Q: What does r2SCAN give for LaRh6SiAs3 in No. 187?
A: The mean Bader charge on lanthanum atoms is 1.58 e, the mean Bader charge on rhodium atoms is -0.32 e, the mean Bader charge on silicon atoms is 0.83 e and the mean Bader charge on arsenic atoms is -0.16 e.

Task: estimate the r²SCAN+U result for Fe3(SO4)4·2H2O in No. 14.
Answer: mean Bader charge on iron atoms 1.93 e, mean Bader charge on hydrogen atoms 0.64 e, mean Bader charge on sulfur atoms 4.13 e and mean Bader charge on oxygen atoms -1.38 e

Task: estimate the r2SCAN result for HfTiTa14 in Cmmm.
Answer: mean Bader charge on hafnium atoms 0.82 e, mean Bader charge on titanium atoms 1.04 e and mean Bader charge on tantalum atoms -0.13 e

Task: estimate the r²SCAN+rVV10 result for C14H13F3O5 in P-1.
Answer: mean Bader charge on carbon atoms 0.46 e, mean Bader charge on hydrogen atoms 0.11 e, mean Bader charge on oxygen atoms -1.16 e and mean Bader charge on fluorine atoms -0.68 e

Task: estimate the r2SCAN result for Mg3IrIn3 in No. 194.
Answer: mean Bader charge on magnesium atoms 1.51 e, mean Bader charge on iridium atoms -3.57 e and mean Bader charge on indium atoms -0.32 e

Task: estimate the r2SCAN result for Ca2Mg3Pd4 in No. 64.
Answer: mean Bader charge on calcium atoms 1.36 e, mean Bader charge on magnesium atoms 1.46 e and mean Bader charge on palladium atoms -1.77 e

Task: estimate the r²SCAN+U result for LiTiSi2O6 pyroxene.
Answer: mean Bader charge on lithium atoms 0.92 e, mean Bader charge on titanium atoms 2.11 e, mean Bader charge on silicon atoms 3.34 e and mean Bader charge on oxygen atoms -1.62 e

Q: What does r2SCAN give for YNi2Ga3 in No. 191?
A: The mean Bader charge on yttrium atoms is 1.69 e, the mean Bader charge on nickel atoms is -0.66 e and the mean Bader charge on gallium atoms is -0.13 e.

Task: estimate the r2SCAN result for Zr3Ti in Pmmn.
Answer: mean Bader charge on zirconium atoms -0.04 e and mean Bader charge on titanium atoms 0.12 e

Task: estimate the r2SCAN result for IrPtB in No. 11.
Answer: mean Bader charge on iridium atoms -0.18 e, mean Bader charge on platinum atoms -0.29 e and mean Bader charge on boron atoms 0.46 e

Q: What does r²SCAN+U+rVV10 give for Fe2PtCl8 in No. 12?
A: The mean Bader charge on iron atoms is 1.59 e, the mean Bader charge on platinum atoms is 0.64 e and the mean Bader charge on chlorine atoms is -0.48 e.

Q: What does r²SCAN+rVV10 give for Fr2AuO2 in No. 139?
A: The mean Bader charge on francium atoms is 0.85 e, the mean Bader charge on gold atoms is 0.37 e and the mean Bader charge on oxygen atoms is -1.03 e.

Task: estimate the r2SCAN result for Sc6RuZn5 in Cmmm.
Answer: mean Bader charge on scandium atoms 1.46 e, mean Bader charge on ruthenium atoms -2.22 e and mean Bader charge on zinc atoms -1.31 e

Task: estimate the r2SCAN result for Rh13Pt3 in No. 38.
Answer: mean Bader charge on rhodium atoms 0.06 e and mean Bader charge on platinum atoms -0.28 e

Task: estimate the r2SCAN result for Y2Ni4GeSi3 in No. 115.
Answer: mean Bader charge on yttrium atoms 1.74 e, mean Bader charge on nickel atoms -0.73 e, mean Bader charge on germanium atoms -0.18 e and mean Bader charge on silicon atoms -0.12 e

Q: What does r2SCAN give for La2Pt8Ge in No. 38?
A: The mean Bader charge on lanthanum atoms is 1.78 e, the mean Bader charge on platinum atoms is -0.51 e and the mean Bader charge on germanium atoms is 0.57 e.

Task: estimate the r2SCAN result for Yb4Rh7As6 in No. 229.
Answer: mean Bader charge on ytterbium atoms 1.51 e, mean Bader charge on rhodium atoms -0.46 e and mean Bader charge on arsenic atoms -0.47 e

Task: estimate the r2SCAN result for HfZrCuIn in No. 99.
Answer: mean Bader charge on hafnium atoms 1.02 e, mean Bader charge on zirconium atoms 1.02 e, mean Bader charge on copper atoms -1.19 e and mean Bader charge on indium atoms -0.85 e

Task: estimate the r2SCAN result for Mg8AuGa2 in No. 12.
Answer: mean Bader charge on magnesium atoms 1.40 e, mean Bader charge on gold atoms -4.16 e and mean Bader charge on gallium atoms -3.52 e

Task: estimate the r2SCAN result for CuNbSe2 in No. 11.
Answer: mean Bader charge on copper atoms 0.35 e, mean Bader charge on niobium atoms 1.30 e and mean Bader charge on selenium atoms -0.82 e

Q: What does r2SCAN give for Ca2Cu4AuAs3 in No. 115?
A: The mean Bader charge on calcium atoms is 1.45 e, the mean Bader charge on copper atoms is 0.06 e, the mean Bader charge on gold atoms is -0.65 e and the mean Bader charge on arsenic atoms is -0.82 e.

Task: estimate the r2SCAN result for Co3Ge7 in No. 229.
Answer: mean Bader charge on cobalt atoms -0.35 e and mean Bader charge on germanium atoms 0.15 e

Task: estimate the r2SCAN result for MgB2C2 in No. 58.
Answer: mean Bader charge on magnesium atoms 1.69 e, mean Bader charge on boron atoms 1.86 e and mean Bader charge on carbon atoms -2.71 e

Task: estimate the r2SCAN result for Rb3KBi2O5 in No. 8.
Answer: mean Bader charge on rubidium atoms 0.83 e, mean Bader charge on potassium atoms 0.84 e, mean Bader charge on bismuth atoms 1.54 e and mean Bader charge on oxygen atoms -1.28 e

Task: estimate the r2SCAN result for Y2CuAgGa2 in No. 156.
Answer: mean Bader charge on yttrium atoms 1.68 e, mean Bader charge on copper atoms -0.80 e, mean Bader charge on silver atoms -1.03 e and mean Bader charge on gallium atoms -0.77 e

Q: What does r²SCAN+rVV10 give for Cs2GeI2Br2 in No. 139?
A: The mean Bader charge on cesium atoms is 0.85 e, the mean Bader charge on germanium atoms is 0.82 e, the mean Bader charge on iodine atoms is -0.52 e and the mean Bader charge on bromine atoms is -0.74 e.

Task: estimate the r2SCAN result for LaY2Ni in No. 62.
Answer: mean Bader charge on lanthanum atoms 0.65 e, mean Bader charge on yttrium atoms 0.81 e and mean Bader charge on nickel atoms -2.27 e

Q: What does r2SCAN give for Zr2MoFe3 in R-3m?
A: The mean Bader charge on zirconium atoms is 1.29 e, the mean Bader charge on molybdenum atoms is -0.78 e and the mean Bader charge on iron atoms is -0.60 e.

Task: estimate the r2SCAN result for Sr2TaNiS5 in P21.
Answer: mean Bader charge on strontium atoms 1.53 e, mean Bader charge on nickel atoms 0.54 e, mean Bader charge on tantalum atoms 2.08 e and mean Bader charge on sulfur atoms -1.13 e

Task: estimate the r²SCAN+rVV10 result for C28H26N4O6 in P-1.
Answer: mean Bader charge on carbon atoms 0.25 e, mean Bader charge on hydrogen atoms 0.22 e, mean Bader charge on oxygen atoms -1.27 e and mean Bader charge on nitrogen atoms -1.27 e

Task: estimate the r2SCAN result for Ta5Cu in Cmmm.
Answer: mean Bader charge on tantalum atoms 0.16 e and mean Bader charge on copper atoms -0.81 e

Q: What does r2SCAN give for CuSc6Se5 in No. 12?
A: The mean Bader charge on copper atoms is -2.17 e, the mean Bader charge on scandium atoms is 1.59 e and the mean Bader charge on selenium atoms is -1.48 e.